transition-state theory on rev-vdW-DF2//r2SCAN+rVV10 (no better than guessing on published processes) gives the initial uptake of Mo(CO)6 after the inhibitor 2,2,6,6-tetramethyl-3,5-heptanedione (enol) (100 Pa; a full layer wherever it stays) on bare Mo(110) against amorphous Si3N4 having 4.3 NH2 and 4.3 NH sites per nm² (precursor partial pressure 10 Pa) (remark: this method missed its lab check on sticking probabilities; first steps on ideal surfaces, not a film's selectivity; one patch of a glass that a learned potential made; the slab has a lower form; this approach missed its lab check on selectivity; uptake on Mo(110) is rough) a lg of the substrate-to-substrate uptake rate ratio, Mo(110) divided by Si3N4, T = 150 °C of 9.5, a lg of the substrate-to-substrate uptake rate ratio, Mo(110) divided by Si3N4, T = 250 °C of 7.4 and a lg of the substrate-to-substrate uptake rate ratio, Mo(110) divided by Si3N4, T = 350 °C of 6.0.